La3Ag3Sb4 (I-43d) was studied in r²SCAN, where its density equals 7.61 g/cm³, its energy above competing phases equals 52 meV/atom and its cohesive energy equals 3.96 eV/atom.